Calculated properties

| Crystal | Symmetry | Theory | net magnetization [μ_B/atom] |
|---|---|---|---|
| copper iridium oxide (CuIrO₄) | Cmmm, #65 | r2SCAN | 0.00 |
| barium cobalt phosphide (BaCoP) | P4/nmm, #129 | r2SCAN+rVV10 | 0.00 |